Computed values

With r²SCAN, we obtain for CsPS₃ [Immm] a cell length a of 7.252 Å, a lattice parameter b of 9.066 Å and a unit-cell edge length c of 9.594 Å.
Calculations on a (0001) film of Mo₃BaTe₃ (about 11 Å thick) with PBEsol yield a cell length a of 9.426 Å, a mean nearest-neighbor separation of 2.791 Å and a thickness between the outermost atoms of 9.410 Å.